DFT results

- IrPt (R-3m), 1 + 1 superlattice: LDA (VWN) ρλ product along [001] 3.888 10⁻¹⁶ Ω m²
- IrCu (P4/mmm, No. 123), (3+3) SL: PBE ρλ product along [001] 11.02 10⁻¹⁶ Ω m²
- RuIr (P4/mmm), 3 + 3 superlattice: PBE ρλ product along [001] 5.448 10⁻¹⁶ Ω m²
- PdCu (P4/nmm, No. 129), (2+2) SL: PBE ρλ product along [001] 11.88 10⁻¹⁶ Ω m²
- SnIn (P4/mmm, No. 123), (1+1) SL: LDA ρλ product along [001] 7.531 10⁻¹⁶ Ω m²
- RhPt (P4/nmm), 2 + 2 superlattice: PBE ρλ product along [001] 5.768 10⁻¹⁶ Ω m²